compound	symmetry	system	theory	remark	result
monoclinic hafnium(IV) oxide	P21/c	Sc–Cu complex (Sc_Hf–Cu_i), charge +1, spin 1/2, about C1 symmetry, nucleus: Sc with 7 O at 2.05 to 2.33 Å and 1 Cu at 2.51 Å, part of the defect, 2.51 Å from the atom with the most spin	r²SCAN on HSE06 geometries	not checked against measurements	CQ(⁴⁵Sc) 11.7 MHz
antipolar o-ZrO2 (Pbca) doped with 6.25 cat.% Al and with H on 3.12% of the anion sites	-	fully relaxed, single Zr30Al2O62H2 SQS	HSE06 on r²SCAN+rVV10 geometries	not checked against measurements	highest occupied electronic level measured from that of the polar Pca2_1 structure, with energies lined up at the anions 0.00 eV; conduction band edge relative to that of the polar Pca21 phase, with levels aligned at the anions -0.01 eV
Ni2Si	Pnma	Ag migration by the vacancy mechanism, on Ni's site, paired with a vacancy of Ni, axes b < a < c	PBEsol on r²SCAN geometries	not checked against measurements	solute–vacancy binding enthalpy at 0 K (positive when the pair is bound) 0.23 eV
bare anatase TiO2(101)	-	C atom (in C8H24N4Ta; bonded to 3 H and N; C-N 1.45 Å; one of 2 alike) of the adsorbed product of the step Ta(NMe2)5 → Ta(NMe2)4* + NMe2*, coverage 0.86 per nm²	r²SCAN ΔSCF on r²SCAN+rVV10 geometries	not checked against measurements; the product may have lower forms	carbon 1s core-level binding-energy shift relative to C bonded to 3 H and N in gaseous Ta[N(CH3)2]5 0.83 eV; initial-state part of the C 1s shift (relative to C bonded to 3 H and N in gaseous Ta(NMe2)5) 1.86 eV; final-state (screening) part of the C 1s shift (relative to C bonded to 3 H and N in gaseous Ta(NMe2)5) -1.03 eV
the reaction Al(C2H5)3* → Al(C2H5)2* + C2H5* on Al/Ni-terminated NiAl(110) precovered with 3.0 (EtCp) per nm²	-	1.64 nm² cell	rev-vdW-DF2	this method missed its lab check on clean surfaces' barriers	ETS relative to the gas-phase reactant 0.44 eV
the reaction Cu(acac)2(g) + 4 [AlH(CH3)2]2(g) → CuAl2(s) + 2 Al(acac)(CH3)2(g) + 4 Al(CH3)3(g) + 4 H2(g)	-	acac: acetylacetonate	r²SCAN+rVV10//rev-vdW-DF2	this method missed its lab check, putting depositions too far uphill	reaction energy from total electronic energies -2.77 eV; ΔG_rxn (200 °C, each gas at 1 bar) -6.24 eV; ΔG_rxn (300 °C, each gas at 1 bar) -6.90 eV; ΔG_rxn (400 °C, each gas at 1 bar) -7.57 eV
bare Ge(100), with buckled dimers (p(2×2))	-	reaction ZnEt2 → ZnEt* + Et* (dissociative adsorption), 1.28 nm² cell	r²SCAN+rVV10	-	formed Zn-Ge bond length in the final state (FS) 2.36 Å; formed C-Ge bond length in the final state (FS) 1.98 Å
SiH3SiHSiH3 on Si-terminated tetragonal WSi2(112) with 4.8 CH3 nm⁻² preadsorbed	-	surface cell area 1.24 nm²	r²SCAN+rVV10//rev-vdW-DF2	the same calculation in rev-vdW-DF2 missed its lab check on clean surfaces; the layer rearranges into a higher form than its reference, and a lower one may exist	E_form using SiH4 gas and H2 gas as references 0.33 eV; ΔΔE_ads vs. clean surface (positive = weaker binding) 1.48 eV
ordered Ga0.5Al0.5Sb	P-4m2	Ir substituting for Al (Ir_Al), ordered alloy	r²SCAN+rVV10 with HSE06 band edges	a lower state may be missing	zero-phonon line for electron capture in charge state +1 0.62 eV
Ru(acac)2(CO)2 adsorbed on Al-terminated RuAl(100) precovered with 1.9 acac per nm²	-	1.61 nm² cell, acac: acetylacetonate	optB88-vdW//rev-vdW-DF2	the same calculation in rev-vdW-DF2 missed its lab check on clean surfaces; an adsorbed state may be short-lived	E_ads (negative if bound) -4.36 eV
4H-SiC	P63mc	C on Si's site next to N on C's site, 4H polytype, charge -1, on the Si site with 4 C at 1.88 to 1.89 Å and the C site with 4 Si at 1.88 to 1.90 Å	r2SCAN	such values missed their lab check	ΔEB(C 1s) w.r.t. perfect bulk (initial-state approx., 1 atom, 1.5 Å from defect center) 1.37 eV; initial-state C 1s core-level binding-energy shift relative to the perfect crystal, averaged over 3 atoms 2.1 Å from the defect center 0.13 eV; initial-state C 1s core-level binding-energy shift relative to the perfect crystal, averaged over 2 atoms 3.9 Å from the defect center -0.31 eV; initial-state C 1s core-level binding-energy shift relative to the perfect crystal, averaged over 2 atoms 4.1 Å from the defect center -0.39 eV; initial-state C 1s core-level binding-energy shift relative to the perfect crystal, averaged over 3 atoms 4.3 Å from the defect center -0.56 eV; ΔEB(C 1s) w.r.t. perfect bulk (initial-state approx., 1 atom, 5.2 Å from defect center) -0.48 eV
GaN (110) slab, free-standing, with 10 cation monolayers, taken from bulk zinc blende (F-43m) GaN	-	3 H2O adsorbed per side per 57 Å², (2×2) surface unit cell, indices of the 4.5 × 4.5 × 4.5 Å bulk cell	r²SCAN+rVV10	not checked against measurements	effective coordination number in cation layer 1 from the surface, averaged over both faces 4.0; effective coordination number in cation layer 2 from the surface, averaged over both faces 4.0; effective coordination number in cation layer 3 from the surface, averaged over both faces 4.0; effective coordination number in cation layer 4 from the surface, averaged over both faces 4.0; effective coordination number in cation layer 5 from the surface, averaged over both faces 4.0